Calculated properties

hexagonal Ti₅Si₃, r2SCAN structure; PBEsol + Boltzmann transport with a constant mean free path (remark: the same calculation in r2SCAN missed its lab check); apparent carrier concentration from the magnitude of the mean Hall coefficient at 295 K 12.1 ×10²² cm⁻³; Hall mobility μH at 295 K per nanometer of mean free path 0.235 cm²/Vs
HfPdGa (P-62c), r2SCAN structure; r²SCAN + Boltzmann transport with a constant mean free path (remark: this method missed its lab check; so anisotropic that a polycrystal's value can lie far from the mean); apparent carrier concentration from the magnitude of the mean Hall coefficient at 295 K 0.649 ×10²² cm⁻³
tetragonal LaB₂C₂ (P4/mbm, No. 127), r2SCAN structure; r²SCAN + Boltzmann transport with a constant mean free path (remark: this method missed its lab check); apparent carrier concentration from the magnitude of the mean Hall coefficient at 295 K 2.03 ×10²² cm⁻³; Hall mobility μH at 295 K per nanometer of mean free path 1.79 cm²/Vs
triclinic BiPd₂O₄ (P1̄, No. 2), r2SCAN structure, axes a < b < c; r²SCAN + Boltzmann transport with a constant mean free path (remark: this method missed its lab check; it has a gap, or nearly one, in some functional, so may be no metal; so anisotropic that a polycrystal's value can lie far from the mean); apparent carrier concentration from the magnitude of the mean Hall coefficient at 295 K 0.246 ×10²² cm⁻³; Hall mobility μH at 295 K per nanometer of mean free path 3.80 cm²/Vs
cubic BaIrP (P2₁3, No. 198), r2SCAN structure; HSE06 + Boltzmann transport with a constant mean free path (remark: the same calculation in r2SCAN missed its lab check); apparent carrier concentration from the magnitude of the mean Hall coefficient at 295 K 0.619 ×10²² cm⁻³; Hall mobility μH at 295 K per nanometer of mean free path 2.59 cm²/Vs
tetragonal Ca₇Ni₄Sn₁₃ (P4/m, No. 83), r2SCAN structure; HSE06 + Boltzmann transport with a constant mean free path (remark: the same calculation in r2SCAN missed its lab check; so anisotropic that a polycrystal's value can lie far from the mean); apparent carrier concentration from the magnitude of the mean Hall coefficient at 295 K 0.424 ×10²² cm⁻³; Hall mobility μH at 295 K per nanometer of mean free path 5.09 cm²/Vs
hexagonal MgAu₂Ga (P6₃/mmc, No. 194), r2SCAN structure; PBEsol + Boltzmann transport with a constant mean free path (remark: the same calculation in r2SCAN missed its lab check; so anisotropic that a polycrystal's value can lie far from the mean); apparent carrier concentration from the magnitude of the mean Hall coefficient at 295 K 2.32 ×10²² cm⁻³; Hall mobility μH at 295 K per nanometer of mean free path 1.92 cm²/Vs
SrCu2Ge2 (I4/mmm), r2SCAN structure; LAK + Boltzmann transport with a constant mean free path (remark: the same calculation in r2SCAN missed its lab check); apparent carrier concentration from the magnitude of the mean Hall coefficient at 295 K 9.63 ×10²² cm⁻³; Hall mobility μH at 295 K per nanometer of mean free path 0.499 cm²/Vs
monoclinic BaCuN (C2/c, No. 15), r2SCAN structure, axes b < c < a; r²SCAN + spin-orbit coupling + Boltzmann transport with a constant mean free path (remark: the same calculation in r2SCAN missed its lab check; its Fermi surface is small, so slight doping could change this greatly; it has a gap, or nearly one, in some functional, so may be no metal; so anisotropic that a polycrystal's value can lie far from the mean); apparent carrier concentration from the magnitude of the mean Hall coefficient at 295 K 0.0142 ×10²² cm⁻³; Hall mobility μH at 295 K per nanometer of mean free path 3.61 cm²/Vs
cubic Nb₃Al₂C (P4₁32, No. 213), r2SCAN structure; HSE06 + Boltzmann transport with a constant mean free path (remark: the same calculation in r2SCAN missed its lab check); apparent carrier concentration from the magnitude of the mean Hall coefficient at 295 K 0.432 ×10²² cm⁻³; Hall mobility μH at 295 K per nanometer of mean free path 4.04 cm²/Vs
tetragonal Ir₅Sn₇ (I4mm, No. 107), r2SCAN structure; r²SCAN + spin-orbit coupling + Boltzmann transport with a constant mean free path (remark: the same calculation in r2SCAN missed its lab check); apparent carrier concentration from the magnitude of the mean Hall coefficient at 295 K 0.521 ×10²² cm⁻³; Hall mobility μH at 295 K per nanometer of mean free path 4.13 cm²/Vs
La7Os4C9 (C2/m), r2SCAN structure, axes b < c < a; r²SCAN + Boltzmann transport with a constant mean free path (remark: this method missed its lab check); apparent carrier concentration from the magnitude of the mean Hall coefficient at 295 K 0.659 ×10²² cm⁻³; Hall mobility μH at 295 K per nanometer of mean free path 1.53 cm²/Vs
rhombohedral Ag₃BO₃ (R32, No. 155), r2SCAN structure; r²SCAN + Boltzmann transport with a constant mean free path (remark: this method missed its lab check; the lattice has imaginary phonons at 295 K in one or more functionals; the bands' parts of the mean Hall coefficient nearly cancel, so unequal scattering could change even its sign); apparent carrier concentration from the magnitude of the mean Hall coefficient at 295 K 0.429 ×10²² cm⁻³; Hall mobility μH at 295 K per nanometer of mean free path 1.17 cm²/Vs
rhombohedral CsGa₇ (R3̄m, No. 166), r2SCAN structure; PBEsol + Boltzmann transport with a constant mean free path (remark: the same calculation in r2SCAN missed its lab check; so anisotropic that a polycrystal's value can lie far from the mean); apparent carrier concentration from the magnitude of the mean Hall coefficient at 295 K 0.146 ×10²² cm⁻³; Hall mobility μH at 295 K per nanometer of mean free path 9.63 cm²/Vs
hexagonal InTaS₂ (P6₃/mmc, No. 194), r2SCAN structure; r²SCAN + Boltzmann transport with a constant mean free path (remark: this method missed its lab check; without dispersion, so weakly bound layers or chains may lie too far apart; the bands' parts of the mean Hall coefficient nearly cancel, so unequal scattering could change even its sign; so anisotropic that a polycrystal's value can lie far from the mean); apparent carrier concentration from the magnitude of the mean Hall coefficient at 295 K 2.86 ×10²² cm⁻³; Hall mobility μH at 295 K per nanometer of mean free path 1.00 cm²/Vs
trigonal Ti₆O (P3̄1c, No. 163), r2SCAN structure; r²SCAN + Boltzmann transport with a constant mean free path (remark: this method missed its lab check; the bands' parts of the mean Hall coefficient nearly cancel, so unequal scattering could change even its sign); apparent carrier concentration from the magnitude of the mean Hall coefficient at 295 K 2.26 ×10²² cm⁻³; Hall mobility μH at 295 K per nanometer of mean free path 1.12 cm²/Vs